Crystal & Symmetry & Case & Method & Remark & Result \\
\hline
tetragonal Ag$_4$Au$_5$Zn(101) & P4/mmm & t$_{film}$ = 11.4 Å & vdW-DF3-opt1 & doubtful & DOS near E$_F$ (about ±0.2 eV) 0.324 states/eV per atom \\
orthorhombic CoLaSr & Cmcm & - & r2SCAN & - & average volume per atom 33.7 Å^3/atom \\
Pt3Cu2 & R-3m & neutral Pt-on-Cu antisite, 35-atom cell, Cu-rich & PBEsol & - & formation energy E$_f$ 0.42 eV \\
Mg3Pb4S3Se4 & R3m & - & HSE06 & - & enthalpy of formation -0.91 eV/atom \\
triclinic Au$_{13}$Cu$_2$(100) & P$\bar{1}$ & t$_{film}$ = 9.9 Å & PBEsol & - & work function 5.10 eV \\
(100)-oriented Au2 Ho1 Si2 surface & I4/mmm & 4.2 Å film & PBEsol & - & work function 4.42 eV \\
Sc2Te3 & Fddd & (100) surface, 4.1 Å film & HSEsol & - & calculated energy gap 1.56 eV \\
tetragonal ordered CdS$_{0.2}$Se$_{0.8}$(100) & I$\bar{4}$m2 & t$_{film}$ = 6.4 Å & SCAN+rVV10 & doubtful: it includes the strain energy of another functional's geometry & γ$_{surf}$ 0.49 J/m2 \\